Calculations on the reaction Ru(tmm)(CO)3 → Ru(tmm)(CO)2* + CO* (Ru(tmm)(CO)3 = tricarbonyl(trimethylenemethane)ruthenium) at a full inhibitor layer of aniline (bound by aniline → C6H6N* + ½ H2; 1.9 per nm²) on clean (0001) facet of Ru (1.57 nm² cell, gas at 10 Pa) with transition-state theory on r2SCAN+rVV10 (remark: not checked against measurements; with estimated vibrations) yield a Arrhenius activation energy of the reaction from the adsorbed state (250 °C) of 0.15 eV, a log10 of the prefactor of the reaction from the adsorbed state in s⁻¹ (250 °C) of 13.1, a log10 of the rate constant of the reaction from the adsorbed state in s⁻¹ (250 °C) of 11.6, a log10 of the reverse rate constant in s⁻¹ (250 °C) of 9.5 and a log10 of the forward rate per site in s⁻¹, ignoring the reverse reaction (250 °C) of 4.2. Calculations on the reaction O-H* + Ru(EtCp)(NC4H4) → O-Ru(EtCp)* + pyrrole (Ru(EtCp)(NC4H4) = (ethylcyclopentadienyl)(pyrrolyl)ruthenium) on methylated amorphous SiO2 (a model of SiOCH), with 2.8 Si-CH3 and 1.4 OH per nm² (1.45 nm² cell, gas at 10 Pa) with transition-state theory on rev-vdW-DF2//r2SCAN+rVV10 (remark: this method missed its lab check on sticking probabilities; one patch of a glass that a learned potential made; the slab may have a lower form) yield a Arrhenius activation energy of the reaction from the adsorbed state (250 °C) of 1.18 eV, a log10 of the rate constant of the reaction from the adsorbed state in s⁻¹ (250 °C) of 0.9, a log10 of the reverse rate constant in s⁻¹ (250 °C) of 8.9 and a log10 of the reaction probability per collision (250 °C) of -10.5.